Simulation summary

reduced-density amorphous InGaZnO₄ (ρ = 5.24 g cm⁻³), Zn atom (bonded to 4 O at 1.90 to 2.13 Å), defect-free quenched configuration #6 by HSE06 on r²SCAN geometries (remark: such values missed their lab check; a learned potential made the glass) -> C_Q(⁶⁷Zn) 27.0 MHz